First-principles data

orthorhombic HfSi [No. 62], hafnium–silicon divacancy by PBEsol (remark: the same calculation in r2SCAN missed its lab check on diffusion in compounds; a lower path may exist) => migration barrier (along a) 2.06 eV, activation energy of diffusion, formation plus migration (along a, stoichiometric crystal at 300 °C) 6.17 eV, migration barrier (along c) 2.06 eV, activation energy of diffusion, formation plus migration (along c, stoichiometric crystal at 300 °C) 6.17 eV
aqueous cleavage of the Si-H bond of Si(OH)-H on an edge of a ten-atom cage cut from silicon and capped with H, as on a (100) face (a cluster model of silicon) by water, associative mechanism, in pure water, 3 extra water molecules treated explicitly by ωB97M-V/SMD//B3LYP-D4 (remark: this method missed its lab check) => Gibbs energy of the reactant complex relative to the separated reactants (25 °C) 11.2 kJ/mol, Gibbs energy of the intermediate relative to the separated reactants (adduct, 25 °C) 88.7 kJ/mol, Gibbs energy of the second transition state relative to the separated reactants (Si-H breaks and 2 H transfers, 25 °C) 106.6 kJ/mol, Gibbs energy of the product complex relative to the separated reactants (25 °C) -62.5 kJ/mol
gaseous VI2, name: vanadium diiodide by ωB97M-V//ωB97X-D3(BJ) (remark: spin-contaminated) => V 3d share of the orbital emptied by vertical ionization 67 %, V 4s share of the orbital emptied by vertical ionization 22 %, I 5p share of the orbital emptied by vertical ionization 10 %, root-mean-square radius of the orbital emptied by vertical ionization 1.4 Å
lone copper adatom at a B step on Cu(111) whose edge has titanium in every second site by transition-state theory on RPBE with PBEsol's prefactor (remark: the same calculation in r2SCAN+rVV10 missed its lab check on barriers; the slab's magnetism may be an artefact; the added element's arrangement is assumed; the prefactor is assumed, and may be tenfold off; only a scale, as the barrier is under 3 kT) => rate per path of descending the step by exchange (25 °C) 1.9e+12 s⁻¹, rate per path of descending the step by exchange (100 °C) 2e+12 s⁻¹, rate per path of descending the step by exchange (250 °C) 2e+12 s⁻¹, rate per path of descending the step by exchange (400 °C) 2e+12 s⁻¹